* HfO2 (Pca21), Si on Hf's site next to Ti on Hf's site, charge -3, spin 3/2, about C1 symmetry, nucleus: O with 3 Hf at 2.07 to 2.18 Å, 4.56 Å from the atom with the most spin: PBEsol on HSE06 geometries (remark: a state with opposed spins is lower; the ground state is unsure; the electron may be partly the host's own) ¹⁷O hyperfine coupling (A_xx + A_yy + A_zz)/3 -7.11 MHz, A_dip(¹⁷O) (A∥ = A_iso + 2A_dip) -0.99 MHz, electric quadrupole interaction constant eQV_zz/h of O-17 1.37 MHz, Voronoi spin population of the atom 0.034 electrons
* α-Al2O3 (R-3c), La_Al-C_Al pair, charge -2, spin 1/2, about C1 symmetry, nucleus: O with 1 C at 1.41 Å, 2 Al at 1.87 to 1.91 Å and 1 La at 2.19 Å, 1.41 Å from the atom with the most spin: PBEsol on HSE06 geometries ¹⁷O hyperfine coupling (A_xx + A_yy + A_zz)/3 -4.62 MHz, A_dip(¹⁷O) (A∥ = A_iso + 2A_dip) -9.59 MHz, electric quadrupole interaction constant eQV_zz/h of O-17 -6.93 MHz, Voronoi spin population of the atom 0.060 electrons
* HfZrO4 (Pc), Ta_Hf center, polar orthorhombic phase, Hf and Zr in alternate (001) planes, charge -2, spin 1/2, about C1 symmetry, nucleus: O with 1 Hf at 2.06 Å, 2 Zr at 2.07 to 2.51 Å and 1 Ta at 2.10 Å, 2.1 Å from the atom with the most spin: DD-PBE0 on HSE06 geometries (remark: this charge is never the stable one) ¹⁷O hyperfine coupling (A_xx + A_yy + A_zz)/3 -0.05 MHz, A_dip(¹⁷O) (A∥ = A_iso + 2A_dip) -4.51 MHz, electric quadrupole interaction constant eQV_zz/h of O-17 -1.32 MHz, Voronoi spin population of the atom 0.052 electrons
* baddeleyite (ZrO2), Ti_Zr-C_O pair, charge +1, spin 1/2, on the O site with 3 Zr at a mean 2.09 Å, about C1 symmetry, nucleus: O with 1 C at 1.37 Å, 1 Ti at 2.06 Å and 2 Zr at 2.38 to 2.61 Å, 1.37 Å from the atom with the most spin: PBEsol on HSE06 geometries (remark: this charge is never the stable one) ¹⁷O hyperfine coupling (A_xx + A_yy + A_zz)/3 -7.03 MHz, A_dip(¹⁷O) (A∥ = A_iso + 2A_dip) -19.0 MHz, electric quadrupole interaction constant eQV_zz/h of O-17 -6.07 MHz, Voronoi spin population of the atom 0.120 electrons
* α-quartz SiO2, Hf_Si-C_Si pair, charge +1, spin 1/2, about C1 symmetry, nucleus: O with 1 Si at 1.68 Å, with the most spin: DFT-HSE06 ¹⁷O hyperfine coupling (A_xx + A_yy + A_zz)/3 -42.9 MHz, A_dip(¹⁷O) (A∥ = A_iso + 2A_dip) -134 MHz, electric quadrupole interaction constant eQV_zz/h of O-17 -15.4 MHz, η 0.50, Voronoi spin population of the atom 0.909 electrons, s-orbital spin population in the atom's PAW sphere 0.012 electrons
* MgO, Na_Mg-N_O pair, charge +1, spin 1/2, about Cs symmetry, nucleus: O with 6 Mg at 2.09 to 2.17 Å, 2.7 Å from the atom with the most spin, mean of 2 alike: DFT-HSE06 (remark: this charge is never the stable one) ¹⁷O hyperfine coupling (A_xx + A_yy + A_zz)/3 -4.55 MHz, A_dip(¹⁷O) (A∥ = A_iso + 2A_dip) -4.80 MHz, Voronoi spin population of the atom 0.026 electrons, s-orbital spin population in the atom's PAW sphere 0.001 electrons, p-projected spin magnetization within the atom's PAW sphere 0.022 electrons
* monoclinic Ga2O3, Fe_Ga-Al_Ga pair, charge +1, spin 2, on the Ga site with 6 O at a mean 2.00 Å and the Ga site with 6 O at a mean 2.00 Å, about C1 symmetry, nucleus: O with 2 Ga at 1.84 to 1.94 Å and 1 Fe at 1.97 Å, 1.97 Å from the atom with the most spin: DD-PBE0 on HSE06 geometries (remark: the ground state is unsure) ¹⁷O hyperfine coupling (A_xx + A_yy + A_zz)/3 -20.5 MHz, A_dip(¹⁷O) (A∥ = A_iso + 2A_dip) -4.35 MHz, electric quadrupole interaction constant eQV_zz/h of O-17 4.63 MHz, Voronoi spin population of the atom 0.179 electrons
* hafnon (HfSiO4), Si_Hf-Al_Si pair, charge -2, spin 1/2, about C1 symmetry, nucleus: O with 2 Si at 1.65 to 1.77 Å and 1 Hf at 2.25 Å, 1.77 Å from the atom with the most spin: r2SCAN on HSE06 geometries (remark: in a test radical the isotropic part was over 25% off the all-electron value) ¹⁷O hyperfine coupling (A_xx + A_yy + A_zz)/3 -17.5 MHz, A_dip(¹⁷O) (A∥ = A_iso + 2A_dip) -5.66 MHz